DFT results

r2SCAN with a full core hole predicts that an O atom (of a hydroxyl; neighbours Ga at 1.96 Å (which has 5 O), Zn at 2.12 Å (4 O), In at 2.40 Å (5 O); H at 0.996 Å; 1.0 Å from the defect) at interstitial H (charge +1; as a hydroxyl; nearest metals Ga at 2.5 Å, Zn at 2.6 Å, Zn at 2.7 Å, In at 2.7 Å and Zn at 3.1 Å) in amorphous InGaZnO4 (remark: such values missed their lab check; a learned potential made the glass) has an O K-edge XAS onset shift vs. the same atom in the defect-free structure of 2.14 eV and an O K-edge absorption centroid shift relative to the same atom without the defect of 0.74 eV.